(110)-oriented tetragonal Cr3Pd2 surface [No. 139], 5.9 Å film by r2SCAN+SOC (remark: doubtful: the cells may be in different spin or electronic states, so their differences needn't come from the stated change) -> work function 4.49 eV
Ca4IrCu [C2/c], (001) surface, 8.0 Å film by r2SCAN+D3(BJ)-ATM+SOC -> work function 2.66 eV
(10-10)-oriented hexagonal Ti3Co2Au3 surface [No. 189], 5.9 Å film by PBEsol -> work function 4.04 eV
(101)-oriented tetragonal Sc5Pd4Au surface [No. 123], 12.8 Å film by HSE12 -> work function 3.57 eV
(100)-oriented monoclinic Mn3Pd7 surface [No. 12], 6.8 Å film by r2SCAN (remark: not the ground state) -> work function 4.31 eV
tetragonal disilicon carbide (Si2C) [No. 119], (100)-oriented surface, 6.5 Å film by r2SCAN (remark: doubtful: the k-mesh, or the interpolation on it, may be too coarse) -> work function 4.58 eV
(010)-oriented monoclinic Ti2IrSi2 surface [No. 12], 5.8 Å film by HSE06 -> work function 4.51 eV
monoclinic ZrTaSn2Se8 [No. 10], 2D slab, 2 layers by rMS-RPBEl (remark: doubtful: the cells may differ in a second way, such as a distortion that only some of them made, so their differences needn't come from the stated change) -> work function 5.35 eV